| formula | space group | case | functional | remark | result |
|---|---|---|---|---|---|
| Zr3Co3Zn2Hg | Amm2 | -3% biaxial strain in the (001) plane | GGA-PBEsol | - | total magnetic moment per atom 0.04 μB/atom |
| Au₈InSn₂ | C2/m | - | GGA-PBEsol | - | unit-cell parameter a 15.26 Å; b-axis lattice constant 4.135 Å; unit cell dimension c 6.719 Å; crystallographic density D_x 15.69 g/cc; mean nearest-neighbour distance 2.890 Å; β angle of the conventional unit cell 105.8 deg |
| Nb₄Ru₄CN₃ | Amm2 | - | r²SCAN | - | electronic density of states near the Fermi level (within about 0.4 eV) 0.591 states/eV per atom; relative energy E_rel (reference: I4mm ordering) -4.492 meV atom⁻¹ |
| YZn₂Ga | Cmcm | - | PET-OMAD-S (machine-learned potential) | - | lowest optical phonon frequency at Γ (imaginary shown as negative) 79.69 cm-1 |
| Cs₃TaO₄ | I4̄2m | - | GGA-PBEsol | without LO-TO splitting | highest phonon wavenumber at q = 0 (without LO–TO splitting) 819 cm-1 |
| Ca₃Ag₂Sn₂As₄ | P3̄m1 | under biaxial strain of +1% in the (0001) plane, other dimensions fixed | LDA | - | calculated E_gap 0.00 eV |
| ZrNbSi2Bi2 | P4mm | - | PET-OMAD-S (machine-learned potential) | - | lowest optical phonon frequency at Γ (imaginary shown as negative) 82.71 cm-1 |
| SrV₂MoO₈ | C2/m | -1.5% (010) biaxial strain | HSE | - | total magnetic moment per atom 0.17 μB/atom |
| ZrNb₃Fe | R3m | - | r²SCAN | - | electronic density of states near the Fermi level (within about 0.2 eV) 0.952 states/eV per atom |
| Mn₂CrSe₆ | C2/m | - | rev-vdW-DF2 | - | atomic volume 20.0 Å3/atom |
| IrTl₂AsO₈ | Cmmm | - | LDA | doubtful: the smearing may have much effect on the result | total magnetic moment per atom 0.06 μB/atom |
| Fe₄CoPd₂Ni | I4/mmm | -1.2% (001) biaxial strain | GGA-PBEsol | - | atomic volume 11.9 Å3/atom |
| Sn₃SeTe₂ | I4/mmm | - | PET-MAD-S 1.6 (machine-learned potential) | - | atomic volume 30.9 Å3/atom |
| Mg3Co4Ga | P4/mmm | - | PBEsol+DMFT | - | calculated E_gap 0.00 eV |
| NaCdCO₃F | P6̄m2 | - | BLYP | doubtful | reciprocal of the direction-averaged inverse hole effective mass 6.182 m_0 |
| CsKSe | P4/nmm | - | SevenNet-0 (machine-learned potential) | - | formation energy per atom -1.09 eV atom⁻¹ |